Relaxed structures from a DFT study of a single Ru adatom at a B step (with a triangular microfacet), with Sn in every third site of its edge, of Ru(0001)

They can include metastable forms and reference structures, such as a clean host or a free molecule. Learned potentials proposed many of the starting structures, and made any amorphous part.

A clean slab (Ru107Sn, net moment 0.3 μB), relaxed in r2SCAN+rVV10 with the first 54 atoms held:
108
Lattice="8.0898 0 0 0 19.1606 0 0 0 24.7" pbc="T T F"
Ru 1.348 0.453 2
Ru 4.045 0.453 2
Ru 6.742 0.453 2
Ru 1.348 11.552 2.346
Ru 4.045 11.552 2.346
Ru 6.742 11.552 2.346
Ru 0 2.73 2.518
Ru 2.697 2.73 2.518
Ru 5.393 2.73 2.518
Ru 0 13.829 2.864
Ru 2.697 13.829 2.864
Ru 5.393 13.829 2.864
Ru 1.348 5.007 3.037
Ru 4.045 5.007 3.037
Ru 6.742 5.007 3.037
Ru 1.348 16.106 3.382
Ru 4.045 16.106 3.382
Ru 6.742 16.106 3.382
Ru 0 7.284 3.555
Ru 2.697 7.284 3.555
Ru 5.393 7.284 3.555
Ru 0 18.383 3.901
Ru 2.697 18.383 3.901
Ru 5.393 18.383 3.901
Ru 1.348 9.561 4.074
Ru 4.045 9.561 4.074
Ru 6.742 9.561 4.074
Ru 1.348 1.499 4.419
Ru 4.045 1.499 4.419
Ru 6.742 1.499 4.419
Ru 0 11.838 4.592
Ru 2.697 11.838 4.592
Ru 5.393 11.838 4.592
Ru 0 3.776 4.937
Ru 2.697 3.776 4.937
Ru 5.393 3.776 4.937
Ru 1.348 14.116 5.11
Ru 4.045 14.116 5.11
Ru 6.742 14.116 5.11
Ru 1.348 6.053 5.456
Ru 4.045 6.053 5.456
Ru 6.742 6.053 5.456
Ru 0 16.393 5.629
Ru 2.697 16.393 5.629
Ru 5.393 16.393 5.629
Ru 0 8.33 5.974
Ru 2.697 8.33 5.974
Ru 5.393 8.33 5.974
Ru 1.348 18.67 6.147
Ru 4.045 18.67 6.147
Ru 6.742 18.67 6.147
Ru 1.348 10.608 6.493
Ru 4.045 10.608 6.493
Ru 6.742 10.608 6.493
Ru -0.001 1.805 6.668
Ru 2.697 1.806 6.667
Ru 5.394 1.805 6.668
Ru 2.697 12.893 7.02
Ru 5.402 12.901 7.005
Ru 8.081 12.901 7.005
Ru 1.349 4.067 7.19
Ru 4.045 4.067 7.19
Ru 6.742 4.068 7.189
Ru 1.347 15.185 7.53
Ru 4.046 15.185 7.53
Ru 6.742 15.177 7.539
Ru 2.697 6.34 7.697
Ru 5.395 6.345 7.698
Ru 8.088 6.345 7.698
Ru 2.697 17.443 8.035
Ru 5.397 17.451 8.036
Ru 8.086 17.451 8.036
Ru 1.347 8.623 8.226
Ru 4.046 8.623 8.226
Ru 6.742 8.622 8.218
Ru 1.351 0.562 8.561
Ru 4.043 0.562 8.561
Ru 6.742 0.559 8.558
Ru 0.011 10.894 8.739
Ru 2.697 10.9 8.695
Ru 5.383 10.894 8.739
Ru 0.002 2.878 9.092
Ru 2.697 2.866 9.084
Ru 5.391 2.878 9.092
Ru 1.344 13.222 9.242
Ru 4.049 13.222 9.242
Ru 6.742 13.207 9.312
Ru 1.339 5.125 9.531
Ru 4.054 5.125 9.531
Ru 6.742 5.106 9.532
Ru 2.697 15.457 9.695
Ru 5.396 15.464 9.708
Ru 8.088 15.464 9.708
Ru 0.009 7.409 10.048
Ru 2.697 7.392 10.042
Ru 5.384 7.409 10.048
Ru 1.347 17.775 10.21
Ru 4.046 17.775 10.21
Ru 6.742 17.774 10.21
Ru 1.316 9.598 10.553
Ru 4.077 9.598 10.553
Ru 6.742 9.698 10.562
Ru 0 0.774 10.681
Ru 2.697 0.769 10.686
Ru 5.393 0.774 10.681
Ru 5.459 11.865 11.058
Ru 8.024 11.865 11.058
Sn 2.697 11.94 11.377

A clean slab (Ru107Sn), relaxed in RPBE with the first 54 atoms held:
108
Lattice="8.2032 0 0 0 19.4292 0 0 0 25.0463" pbc="T T F"
Ru 1.367 0.46 2.028
Ru 4.102 0.46 2.028
Ru 6.836 0.46 2.028
Ru 1.367 11.714 2.379
Ru 4.102 11.714 2.379
Ru 6.836 11.714 2.379
Ru 0 2.769 2.554
Ru 2.734 2.769 2.554
Ru 5.469 2.769 2.554
Ru 0 14.023 2.904
Ru 2.734 14.023 2.904
Ru 5.469 14.023 2.904
Ru 1.367 5.077 3.079
Ru 4.102 5.077 3.079
Ru 6.836 5.077 3.079
Ru 1.367 16.331 3.43
Ru 4.102 16.331 3.43
Ru 6.836 16.331 3.43
Ru 0 7.386 3.605
Ru 2.734 7.386 3.605
Ru 5.469 7.386 3.605
Ru 0 18.64 3.955
Ru 2.734 18.64 3.955
Ru 5.469 18.64 3.955
Ru 1.367 9.695 4.131
Ru 4.102 9.695 4.131
Ru 6.836 9.695 4.131
Ru 1.367 1.52 4.481
Ru 4.102 1.52 4.481
Ru 6.836 1.52 4.481
Ru 0 12.005 4.656
Ru 2.734 12.005 4.656
Ru 5.469 12.005 4.656
Ru 0 3.829 5.007
Ru 2.734 3.829 5.007
Ru 5.469 3.829 5.007
Ru 1.367 14.313 5.182
Ru 4.102 14.313 5.182
Ru 6.836 14.313 5.182
Ru 1.367 6.138 5.532
Ru 4.102 6.138 5.532
Ru 6.836 6.138 5.532
Ru 0 16.622 5.707
Ru 2.734 16.622 5.707
Ru 5.469 16.622 5.707
Ru 0 8.447 6.058
Ru 2.734 8.447 6.058
Ru 5.469 8.447 6.058
Ru 1.367 18.931 6.233
Ru 4.102 18.931 6.233
Ru 6.836 18.931 6.233
Ru 1.367 10.756 6.584
Ru 4.102 10.756 6.584
Ru 6.836 10.756 6.584
Ru -0.001 1.829 6.76
Ru 2.734 1.83 6.758
Ru 5.47 1.829 6.76
Ru 2.734 13.072 7.118
Ru 5.478 13.082 7.102
Ru 8.194 13.082 7.102
Ru 1.367 4.124 7.29
Ru 4.101 4.124 7.29
Ru 6.836 4.126 7.289
Ru 1.366 15.397 7.636
Ru 4.103 15.397 7.636
Ru 6.836 15.389 7.645
Ru 2.734 6.428 7.803
Ru 5.471 6.433 7.804
Ru 8.201 6.433 7.804
Ru 2.734 17.686 8.146
Ru 5.472 17.694 8.147
Ru 8.2 17.694 8.147
Ru 1.366 8.743 8.343
Ru 4.102 8.743 8.343
Ru 6.836 8.741 8.333
Ru 1.369 0.572 8.684
Ru 4.099 0.572 8.684
Ru 6.836 0.568 8.68
Ru 2.734 11.053 8.818
Ru 0.011 11.046 8.863
Ru 5.457 11.046 8.863
Ru 0.002 2.917 9.213
Ru 2.734 2.904 9.204
Ru 5.467 2.917 9.213
Ru 1.363 13.405 9.367
Ru 4.106 13.405 9.367
Ru 6.836 13.39 9.44
Ru 1.358 5.198 9.66
Ru 4.111 5.198 9.66
Ru 6.836 5.18 9.661
Ru 2.734 15.673 9.828
Ru 5.471 15.681 9.841
Ru 8.201 15.681 9.841
Ru 0.009 7.512 10.186
Ru 2.734 7.495 10.179
Ru 5.46 7.512 10.186
Ru 1.367 18.021 10.347
Ru 4.102 18.021 10.347
Ru 6.836 18.02 10.348
Ru 1.335 9.73 10.7
Ru 4.134 9.73 10.7
Ru 6.836 9.831 10.707
Ru 0 0.775 10.833
Ru 2.734 0.769 10.837
Ru 5.469 0.775 10.833
Ru 5.539 12.026 11.213
Ru 8.133 12.026 11.213
Sn 2.734 12.113 11.558
